RPBE//rev-vdW-DF2 run on atomic H on Cp-precovered Ru(10-15) (1.8 Cp/nm²), 1.69 nm² cell (remark: the same calculation in rev-vdW-DF2 missed its lab check on clean surfaces; the clean surface's cell may differ in width) finished: ΔE_ads relative to the clean surface (positive = weaker adsorption) = 0.02 eV